compound & symmetry & case & theory & remark & result & expt. \\
\hline
YAgCuGa & F-43m & - & DFT-PBEsol & - & bulk modulus B 97 GPa & - \\
PdZn$_2$Al & P6$_3$/mmc, No. 194 & - & PET-OMat-S (machine-learned potential) & - & E$_{form}$ -0.41 eV atom⁻¹ & - \\
TiMnPtTl & F-43m & - & rSCAN & doubtful & average DOS within approximately ±0.2 eV of the Fermi level 1.085 states/eV per atom; ⟨v$_F$⟩ 2.866 10⁵ m/s; spin polarisation of the electronic states near the Fermi level -58.94 %; maximum site-projected spin moment 3.580 μ_B & - \\
Pb$_4$SnSe$_3$Te$_2$ & I4mm, No. 107 & ε$_{biax}$ = +1% in the (001) plane & DFT-HSE06 & - & cell volume per atom 31.8 A^3/atom & - \\
Mg3Sn4GeO8 & Pm & - & rev-vdW-DF2 & - & electron band mass 0.52 m_0 & - \\
Pd$_7$Al & P$\bar{1}$, No. 2 & - & DFT-PBEsol & - & E$_{form}$ -0.34 eV atom⁻¹ & - \\
MnCuCoAl & F$\bar{4}$3m, No. 216 & - & DFT-r2SCAN & - & cell volume per atom 12.5 A^3/atom & - \\
Ce$_2$GeCl$_2$ & P$\bar{3}$m1, No. 164 & - & rev-vdW-DF2 & - & cell volume per atom 27.9 A^3/atom & - \\
CuSn2 & Fm-3m & on the lattice of IrSn2 & vdW-DF-C09 & - & Hill shear modulus 9.02 GPa; Young's modulus (Voigt–Reuss–Hill average) 26.11 GPa; single-crystal elastic constant C11 125.5 GPa; single-crystal elastic constant C12 59.82 GPa; single-crystal elastic constant C44 2.23 GPa; Poisson's ratio (Hill) 0.447 & - \\
CdGeTeO$_6$ & P$\bar{3}$1m, No. 162 & ε$_{biax}$ = -1% in the (0001) plane & HSE06+D3(BJ) & - & computed band gap E$_g$ 0.00 eV & - \\
RuCoNiSi$_6$ & Imm2, No. 44 & under 6 GPa pressure & DFT-r2SCAN & - & average DOS within approximately ±0.2 eV of the Fermi level 0.298 states/eV per atom & - \\
MgIn$_2$Se$_2$Te$_2$ & C2, No. 5 & under biaxial strain of -3.6% in the (001) plane, other dimensions fixed & DFT-HSE06 & - & electron band mass 0.18 m_0 & - \\
Y$_2$SeO$_6$ & I$\bar{4}$2m, No. 121 & ε$_{biax}$ = -1% in the (110) plane & DFT-HSE06 & - & computed smallest valence-to-conduction band gap at the same k-point 5.661 eV & - \\
InF3 & R-3c & - & HSE06@PBE & - & computed band gap E$_g$ 6.36 eV & band gap 8.2 eV \\
HfO2 & P42/nmc & -0.8% uniaxial strain along [110] & DFT-PBEsol & - & electron band mass 0.84 m_0 & - \\
Hf5ZrZn2O2 & Amm2 & at 16 GPa & r²SCAN+SOC & - & computed band gap E$_g$ 0.00 eV & - \\